Calculated properties

the (100) orthorhombic LaMn2SiN surface (Cmcm) (film thickness 5.7 Å) was studied in PBEsol (remark: not the ground state), where its electron work function equals 3.7 eV.
monoclinic LiSeAsS (Cm) was studied in HSEsol, where its computed band gap equals 0.7 eV.
Within r²SCAN, rhombohedral CaFe2BiO6 (R3) is found to have a mean density of states in a window of roughly ±0.4 eV centred on E_F of 0.196 states/eV per atom and a maximum site-projected spin moment of 3.738 μ_B.
Within B3PW91, monoclinic InAl3P2As2 (Pm) is found to have a computed largest E_g near the Fermi energy of 2.220 eV and a computed HOMO-LUMO gap of 2.220 eV.
Within BEEF-vdW, orthorhombic Ba2Rh5Ge4 (Fmmm) is found to have a mean density of states in a window of roughly ±0.4 eV centred on E_F of 0.429 states/eV per atom.
Within PBEsol, the (100) tetragonal SrCd2Ge2 surface (I4/mmm) (film thickness 8.9 Å) is found to have an electron work function of 3.5 eV.
the (11-20) trigonal Si5C3 surface (P3m1) (film thickness 4.8 Å) was studied in MS-PBEl (remark: doubtful: the gap is so narrow that the bands may be crossed or inverted), where its computed lowest direct bandgap equals 0.066 eV.
Within PBEsol, orthorhombic YbNiC2 (Amm2) (remark: 4f moments left out) is found to have a mean density of states in a window of roughly ±0.4 eV centred on E_F of 0.169 states/eV per atom and a maximum site-projected spin moment of 0.000 μ_B.